{"compound": "diamond cubic elemental silicon", "system": "B_Si–Pt_Si complex, charge 0, spin 1/2, about C3v symmetry, nucleus: B with 3 Si at 2.06 to 2.07 Å and 1 Pt at 2.16 Å, part of the defect and with the most spin", "method": "DD-PBE0 on HSE06 geometries", "¹¹B Fermi contact term A_iso [MHz]": 16.9, "A_dip(¹¹B) (A∥ = A_iso + 2A_dip) [MHz]": 14.1, "e²qQ/h for ¹¹B [MHz]": 0.20, "∫(ρ↑ − ρ↓) dV over the atom's Voronoi cell [electrons]": 0.231}
{"compound": "h-BN", "space_group": "P63/mmc", "system": "vacancy of B next to a vacancy of N, at the measured lattice, charge -1, spin 1/2, about C2v symmetry, nucleus: B with 3 N at 1.40 to 1.50 Å, 1.4 Å from the atom with the most spin, mean of 2 alike", "method": "r2SCAN on HSE06 geometries", "remark": "in a test radical the isotropic part was over 25% off the all-electron value", "¹¹B Fermi contact term A_iso [MHz]": 10.3, "A_dip(¹¹B) (A∥ = A_iso + 2A_dip) [MHz]": 5.28}
{"compound": "4H-carborundum", "system": "B_Si–H_i complex, 4H polytype, charge -1, spin 1/2, on the hexagonal site of Si, about C3v symmetry, nucleus: B with 3 C at 1.66 to 1.67 Å and 1 H at 1.71 Å, part of the defect and with the most spin", "method": "r2SCAN on HSE06 geometries", "remark": "in a test radical the isotropic part was over 25% off the all-electron value", "¹¹B Fermi contact term A_iso [MHz]": 81.2, "A_dip(¹¹B) (A∥ = A_iso + 2A_dip) [MHz]": 25.6}
{"compound": "α-quartz silicon(IV) oxide", "space_group": "P3221, trigonal", "system": "B_Si–H_i complex, charge +1, spin 1/2, about C1 symmetry, nucleus: B with 4 O at 1.37 to 1.60 Å, part of the defect, 1.48 Å from the atom with the most spin", "method": "DD-PBE0 on HSE06 geometries", "remark": "HSE06, which gave the structure, may spread the hole too far", "¹¹B Fermi contact term A_iso [MHz]": -25.3, "A_dip(¹¹B) (A∥ = A_iso + 2A_dip) [MHz]": -2.66, "e²qQ/h for ¹¹B [MHz]": -1.78, "∫(ρ↑ − ρ↓) dV over the atom's Voronoi cell [electrons]": -0.022}